When BaLa2MgO5 (space group Immm, No. 71) is calculated with DD-r²SCANH, the calculated direct gap Eg,dir is 5.000 eV.
When ZnInSiN3 (space group Cc) is calculated with DFT (r2SCAN), the calculated direct gap Eg,dir is 2.329 eV.